DFT results

Compound, Theory, Distance to the closest Pd atom at the energetically most favorable site [angstrom], Height above the topmost atom of the clean surface at the most stable adsorption site [angstrom], Bader charge in the ground-state adsorption site [e], "Adatom local spin magnetic moment, magnitude, by Hirshfeld analysis at the energetically most favourable site [Bohr magnetons]"
a single Au adatom on Pd(100), GGA-PBEsol, 2.66, 1.76, -0.14, 0.00